Calculated properties

HSE06-D3(BJ)//r2SCAN+rVV10 gives the reaction O-SiH2(NEt2)* + N2H4 → O-SiH2(NHNH2)* + HNEt2 (co-reactant's ligand exchange; following O-H* + SiH2(NEt2)2 → O-SiH2(NEt2)* + HNEt2; the grafted Si is bonded to one O of the surface) on α-cristobalite SiO2(101) with 4.9 single silanols per nm² (1.63 nm² cell) a computed gap of the thin slab with its surface states (before the step) of 6.03 eV, a highest occupied level of the slab (before the step, relative to vacuum) of -6.91 eV, a lowest unoccupied level of the slab (before the step, relative to vacuum) of -0.88 eV, a computed gap of the thin slab with its surface states (after the step, with any gaseous product gone) of 6.78 eV, a highest occupied level of the slab (after the step, with any gaseous product gone, relative to vacuum) of -7.77 eV and a lowest unoccupied level of the slab (after the step, with any gaseous product gone, relative to vacuum) of -0.99 eV.

HSE06-D3(BJ)//r2SCAN+rVV10 predicts that the reaction N-H* + TiF4 → N-TiF3* + HF (first ligand exchange) on β-Si3N4(0001) with 6.0 NH2 and 6.0 NH per nm² (1.50 nm² cell) has a computed gap of the thin slab with its surface states (before the step) of 4.14 eV, a highest occupied level of the slab (before the step, relative to vacuum) of -4.86 eV, a lowest unoccupied level of the slab (before the step, relative to vacuum) of -0.72 eV, a computed gap of the thin slab with its surface states (at the transition state) of 2.77 eV, a computed gap of the thin slab with its surface states (after the step, with any gaseous product gone) of 3.13 eV and a highest occupied level of the slab (after the step, with any gaseous product gone, relative to vacuum) of -5.50 eV.